According to r2SCAN on HSE06 geometries, the Zr-Ta pair (ZrHf–TaHf) in hafnium oxide (#29) (charge -1, spin 1, about C1 symmetry, nucleus: Ta with 7 O at 2.12 to 2.30 Å, part of the defect and with the most spin) (remark: the electron may be partly the host's own) has a spin density integrated over the atom's Voronoi cell of 1.240 electrons.